Computed values

Task: estimate the LDA+U, by the generalised Bloch theorem result for GaIn3Fe3MnO12 (space group No. 194).
Answer: period of the spin spiral, by the generalised Bloch theorem 10 Å

Task: estimate the LDA+U, by the generalised Bloch theorem result for Sc2FeCuO5 (space group No. 187).
Answer: period of the spin spiral, by the generalised Bloch theorem 5 Å

Q: What does LDA+U, by the generalised Bloch theorem give for In2FeMnO6 (space group No. 187)?
A: The period of the spin spiral, by the generalised Bloch theorem is 5 Å.

Task: estimate the LDA+U, by the generalised Bloch theorem result for TaTiO4 (space group No. 109) (remark: with a gain too small to trust).
Answer: period of the spin spiral, by the generalised Bloch theorem 11 Å

Q: What does LDA+U, by the generalised Bloch theorem give for MnLiP (space group No. 166)?
A: The period of the spin spiral, by the generalised Bloch theorem is 12 Å.

Q: What does LDA+U, by the generalised Bloch theorem give for Fe6TeO12 (space group No. 148)?
A: The period of the spin spiral, by the generalised Bloch theorem is 12 Å.